First-principles data

Calculations on dicarbonyl(cyclopentadienyl)(ethyl)ruthenium adsorbed on a full inhibitor layer of (dimethylamino)trimethylsilane (bound by SiMe3(NMe2) + H* → SiC3H9* + C2H7N; 0.7 per nm²) on methylated amorphous SiO2 (a model of SiOCH), with 2.8 Si-CH3 and 1.4 OH per nm² (1.45 nm² cell, gas at 10 Pa) with transition-state theory on ωB97M-V//r²SCAN+rVV10 (remark: not checked against measurements; one patch of a glass that a learned potential made; the slab may have a lower form; with estimated vibrations) yield a log10 of the equilibrium fractional coverage by the intact molecule at 250 °C, ignoring reactions of -8.2.